With LAK on r2SCAN geometries, we obtain for an O atom (bonded to 1 In, 1 Ga and 1 Zn at 1.82 to 2.09 Å) in amorphous In-Ga-Zn oxide (In:Ga:Zn = 2:1:2) (defect-free, quenched sample 4) (remark: such values missed their lab check; a learned potential made the glass) a NQCC C_Q for ¹⁷O of 4.34 MHz. With r²SCAN, we obtain for an O atom (bonded to 3 Ga; 3.86 Å from the defect) at an O vacancy (charge +2; the missing O was bonded to 3 Ga; nearest metals Ga at 2.1 Å, Ga at 2.1 Å, Ga at 2.3 Å, Ga at 2.7 Å and Ga at 3.1 Å) in a-Ga2O3 (remark: such values missed their lab check; a learned potential made the glass) a NQCC C_Q for ¹⁷O of 6.99 MHz and a quadrupole asymmetry parameter η of 0.17. With LAK on r2SCAN geometries, we obtain for an O atom (bonded to 1 Ga and 3 Zn; 3.19 Å from the defect) at an O vacancy (charge 0; the missing O was bonded to 1 Ga and 2 Zn; nearest metals Zn at 1.5 Å, Ga at 1.6 Å, Zn at 1.8 Å, Zn at 3.4 Å and In at 3.6 Å) in amorphous In-Ga-Zn oxide (In:Ga:Zn = 1:1:4) (remark: such values missed their lab check; a learned potential made the glass) a NQCC C_Q for ¹⁷O of 2.26 MHz. Calculations on an O atom (bonded to 3 In and 1 Ga; 3.10 Å from the defect) at interstitial H (charge -1; as a hydroxyl; nearest metals In at 2.4 Å, In at 2.5 Å, Ga at 2.8 Å, In at 2.9 Å and In at 3.0 Å) in indium gallium oxide (amorphous, 1 In per 1 Ga) with LAK on r2SCAN geometries (remark: such values missed their lab check; a learned potential made the glass; it may ionize in a larger cell; metals trap two of the electrons, and in HSE06 such forms are almost never as stable as charge +1; includes a lasting rearrangement of the glass) yield a NQCC C_Q for ¹⁷O of 2.13 MHz. Calculations on an O atom (bonded to 1 In and 2 Ga; 2.42 Å from the defect) at interstitial H (charge -1; as H on metal; nearest metals Zn at 1.6 Å, In at 2.2 Å, Ga at 2.2 Å, Ga at 3.3 Å and Zn at 3.6 Å) in a-In–Ga–Zn–O with cation ratio In:Ga:Zn = 1:2:1 with LAK on r2SCAN geometries (remark: such values missed their lab check; a learned potential made the glass; usually not the lowest form at this charge; includes a lasting rearrangement of the glass) yield a NQCC C_Q for ¹⁷O of 4.13 MHz. With r²SCAN, we obtain for an O atom (bonded to 2 In, 1 Ga and 1 Zn; 3.68 Å from the defect) at interstitial H (charge -1; as a hydroxyl; nearest metals In at 2.6 Å, Ga at 2.6 Å, Ga at 3.1 Å, In at 3.3 Å and Ga at 3.4 Å) in InGaZnO4 (amorphous, low density, 5.53 g/cm³) (remark: such values missed their lab check; a learned potential made the glass; metals trap two of the electrons, and in HSE06 such forms are almost never as stable as charge +1) a NQCC C_Q for ¹⁷O of -2.26 MHz and a quadrupole asymmetry parameter η of 0.32. Calculations on an O atom (bonded to 2 In and 2 Zn; 3.70 Å from the defect) at interstitial H (charge -1; as H on metal; nearest metals In at 1.9 Å, In at 1.9 Å, Zn at 3.5 Å, Zn at 3.5 Å and In at 3.6 Å) in a-In–Ga–Zn–O with cation ratio In:Ga:Zn = 4:2:3 with LAK on r2SCAN geometries (remark: such values missed their lab check; a learned potential made the glass; usually not the lowest form at this charge; includes a lasting rearrangement of the glass) yield a NQCC C_Q for ¹⁷O of 2.74 MHz. With r²SCAN, we obtain for an O atom (bonded to 4 In; 2.86 Å from the defect) at an O vacancy holding two H (charge +2; as one H on metal and a hydroxyl; the missing O was bonded to 2 In and 2 Zn; nearest metals Zn at 1.9 Å, In at 2.2 Å, In at 2.2 Å, Zn at 2.6 Å and Zn at 3.5 Å) in a-In–Ga–Zn–O with cation ratio In:Ga:Zn = 2:1:1 (remark: such values missed their lab check; a learned potential made the glass; the sign means little, as η is near 1) a NQCC C_Q for ¹⁷O of 2.06 MHz and a quadrupole asymmetry parameter η of 1. Calculations on an O atom (bonded to 3 In and 1 Ga at 1.85 to 2.42 Å) in a-In–Ga–Zn–O with cation ratio In:Ga:Zn = 2:2:1 (quenched sample no. 8, free of defects) with r²SCAN (remark: such values missed their lab check; a learned potential made the glass; the sign means little, as η is near 1) yield a NQCC C_Q for ¹⁷O of 2.10 MHz and a quadrupole asymmetry parameter η of 0.97. Calculations on an O atom (bonded to 4 Ga; 3.19 Å from the defect) at interstitial H (charge +1; as a hydroxyl; nearest metals In at 2.4 Å, Ga at 2.6 Å, In at 2.7 Å, In at 2.9 Å and Ga at 3.2 Å) in indium gallium oxide (amorphous, 3 In per 1 Ga) with LAK on r2SCAN geometries (remark: such values missed their lab check; a learned potential made the glass) yield a NQCC C_Q for ¹⁷O of 2.65 MHz. With HSE06 on r2SCAN geometries, we obtain for an O atom (bonded to 1 In and 3 Zn; 3.25 Å from the defect) at an O vacancy holding one H (charge +1; as H on metal; the missing O was bonded to 4 Zn; nearest metals Zn at 2.0 Å, Zn at 2.1 Å, Zn at 2.2 Å, Zn at 2.6 Å and Zn at 3.6 Å) in amorphous In-Zn oxide (In:Zn = 1:5) (remark: such values missed their lab check; a learned potential made the glass; includes a lasting rearrangement of the glass) a NQCC C_Q for ¹⁷O of 3.40 MHz. Calculations on an O atom (bonded to 3 Ga; 3.70 Å from the defect) at an O vacancy holding two H (charge +2; as one H on metal and a hydroxyl; the missing O was bonded to 4 Ga; nearest metals Ga at 1.8 Å, Ga at 2.0 Å, Ga at 2.2 Å, Ga at 2.2 Å and Ga at 3.3 Å) in amorphous In-Ga oxide (In:Ga = 1:2) with LAK on r2SCAN geometries (remark: such values missed their lab check; a learned potential made the glass) yield a NQCC C_Q for ¹⁷O of 4.05 MHz. With HSE06 on r2SCAN geometries, we obtain for an O atom (bonded to 3 Zn; 2.62 Å from the defect) at an O vacancy holding one H (charge +1; as H on metal; the missing O was bonded to 2 In and 2 Zn; nearest metals Zn at 2.0 Å, In at 2.2 Å, Zn at 2.2 Å, In at 2.3 Å and Ga at 3.7 Å) in a-In–Ga–Zn–O with cation ratio In:Ga:Zn = 5:1:6 (remark: such values missed their lab check; a learned potential made the glass) a NQCC C_Q for ¹⁷O of -3.33 MHz. Calculations on an O atom (bonded to 2 Ga and 1 Zn at 1.82 to 1.99 Å) in a-In–Ga–Zn–O with cation ratio In:Ga:Zn = 1:1:2 (quenched sample no. 2, free of defects) with r2SCAN with semicore states (remark: such values missed their lab check; a learned potential made the glass) yield a NQCC C_Q for ¹⁷O of 5.58 MHz. Calculations on an O atom (bonded to 4 Zn; 3.28 Å from the defect) at an O vacancy (charge 0; the missing O was bonded to 4 Zn; nearest metals Zn at 1.5 Å, Zn at 1.5 Å, Zn at 1.8 Å, Ga at 2.9 Å and Zn at 3.0 Å) in gallium zinc oxide (amorphous, 1 Ga per 2 Zn) with LAK on r2SCAN geometries (remark: such values missed their lab check; a learned potential made the glass) yield a NQCC C_Q for ¹⁷O of 1.63 MHz. Calculations on an O atom (bonded to 3 Ga; 3.14 Å from the defect) at interstitial H (charge +1; as a hydroxyl; nearest metals Ga at 2.2 Å, Ga at 2.3 Å, Ga at 2.6 Å, Ga at 2.8 Å and Ga at 3.4 Å) in gallium zinc oxide (amorphous, 2 Ga per 1 Zn) with HSE06 on r2SCAN geometries (remark: such values missed their lab check; a learned potential made the glass) yield a NQCC C_Q for ¹⁷O of 4.55 MHz. Calculations on an O atom (bonded to 4 Zn at 1.91 to 2.14 Å) in indium zinc oxide (amorphous, 1 In per 3 Zn) (quenched sample no. 4, free of defects) with r²SCAN (remark: such values missed their lab check; a learned potential made the glass) yield a NQCC C_Q for ¹⁷O of 4.00 MHz and a quadrupole asymmetry parameter η of 0.09. Calculations on an O atom (bonded to 2 In, 1 Ga and 1 Zn; 3.31 Å from the defect) at interstitial H (charge -1; as a hydroxyl; nearest metals Zn at 2.3 Å, Zn at 2.5 Å, In at 2.5 Å, In at 2.8 Å and Ga at 3.0 Å) in a-In–Ga–Zn–O with cation ratio In:Ga:Zn = 3:1:1 with HSE06 on r2SCAN geometries (remark: such values missed their lab check; a learned potential made the glass; metals trap two of the electrons, and in HSE06 such forms are almost never as stable as charge +1; includes a lasting rearrangement of the glass) yield a NQCC C_Q for ¹⁷O of 2.72 MHz. With r²SCAN, we obtain for an O atom (bonded to 1 In and 3 Zn; to 3 Zn without the defect; 3.48 Å from the defect) at interstitial H (charge -1; as a hydroxyl; nearest metals Zn at 2.5 Å, Zn at 2.6 Å, Zn at 2.7 Å, Ga at 2.8 Å and Ga at 2.8 Å) in a-In–Ga–Zn–O with cation ratio In:Ga:Zn = 1:3:6 (remark: such values missed their lab check; a learned potential made the glass; metals trap two of the electrons, and in HSE06 such forms are almost never as stable as charge +1) a NQCC C_Q for ¹⁷O of 3.26 MHz and a quadrupole asymmetry parameter η of 0.83. With r²SCAN, we obtain for an O atom (bonded to 3 In and 1 Zn; 2.75 Å from the defect) at an O vacancy holding one H (charge +1; as H on metal; the missing O was bonded to 3 In and 1 Zn; nearest metals In at 2.1 Å, In at 2.2 Å, Zn at 2.4 Å, In at 2.8 Å and In at 3.4 Å) in a-In–Ga–Zn–O with cation ratio In:Ga:Zn = 10:1:1 (remark: such values missed their lab check; a learned potential made the glass) a NQCC C_Q for ¹⁷O of 1.82 MHz and a quadrupole asymmetry parameter η of 0.38. Calculations on an O atom (bonded to 2 In and 2 Zn at 1.94 to 2.63 Å) in a-In–Ga–Zn–O with cation ratio In:Ga:Zn = 3:1:2 (quenched sample no. 4, free of defects) with r2SCAN with semicore states (remark: such values missed their lab check; a learned potential made the glass) yield a NQCC C_Q for ¹⁷O of -2.62 MHz. Calculations on an O atom (bonded to 2 In and 1 Ga; 2.57 Å from the defect) at an O vacancy holding two H (charge 0; as two H on metals; the missing O was bonded to 3 In and 1 Ga; nearest metals Ga at 1.9 Å, In at 2.2 Å, In at 2.3 Å, In at 2.5 Å and In at 3.4 Å) in indium gallium oxide (amorphous, 2 In per 1 Ga) with LAK on r2SCAN geometries (remark: such values missed their lab check; a learned potential made the glass) yield a NQCC C_Q for ¹⁷O of 5.15 MHz. Calculations on an O atom (bonded to 4 In at 2.07 to 2.21 Å) in a-In2O3 (quenched sample no. 1, free of defects) with r2SCAN with semicore states (remark: such values missed their lab check; a learned potential made the glass) yield a NQCC C_Q for ¹⁷O of -1.56 MHz. Calculations on an O atom (bonded to 3 In and 1 Zn at 2.05 to 2.24 Å) in amorphous In-Zn oxide (In:Zn = 2:1) (defect-free, quenched sample 1) with HSE06 on r2SCAN geometries (remark: such values missed their lab check; a learned potential made the glass) yield a NQCC C_Q for ¹⁷O of 3.32 MHz.